Computed values

FeMo2Ni2 [C2/m, No. 12] was studied in LDA (remark: not the ground state; doubtful: it includes the strain energy of another functional's geometry), where its energy of mixing from Fe3Ni2 and Mo3Ni2 in the C2/m structure equals -16.82 meV/atom.